DFT results

galena (PbS) (space group Fm-3m), P on Pb's site / r2SCAN+rVV10 / minimum P–S interatomic distance in charge state +1 2.15 Å / displacement of P from the lattice site in charge state +1 0.56 Å